compound; case; method; remark; result
anatase TiO2(001) hydroxylated to 4.7 terminal OH groups/nm²; "Ti atom (in HI2OTi; bonded to O and 2 I, and to 2 O of the surface) of the adsorbed product of the step O-TiI3* + H2O → O-TiI2(OH)* + HI (earlier: TiI4 binds at O-H and loses I as HI), coverage 0.78 × 10¹⁴ cm⁻²"; HSE06 ΔSCF on r2SCAN+rVV10 geometries; "its lab check passed, but had no case like this; the real surface's full reconstruction is left out; its calibration, in a metal, may not carry over; the product may have lower forms; less sure for a transition metal in a compound"; Ti 2p3/2 BE (vs. E_vac of the adsorbate-free surface, one-point calibration to experiment) 462.79 eV
clean TiN(100) surface; "surface Ti atom (bonded to 5 N, and to C of the adsorbate; 0.1 Å above the adsorbate-free surface's top heavy atom; one of 2 alike) beside the adsorbed product of the step ZnEt* → Zn* + Et* (earlier: ZnEt2 dissociates at its bond to Et), coverage 0.86 × 10¹⁴ cm⁻²"; r2SCAN ΔSCF on r2SCAN+rVV10 geometries; "its lab check passed, but had no case like this; its calibration, in a metal, may not carry over; the product may have lower forms"; Ti 2p3/2 binding energy (referenced to the Fermi level, calibrated to one measured line) 455.13 eV